DFT results

Ce3Si2S8Br [C2/c] by r2SCAN => V_zz(Si) -0.89 ×10²¹ V/m², Si-site field-gradient asymmetry parameter 0.20, V_zz(Br) -12.9 ×10²¹ V/m², Br-site field-gradient asymmetry parameter 0.28, magnitude of C_Q(Br) 96.6 MHz, highest Br NQR frequency 48.9 MHz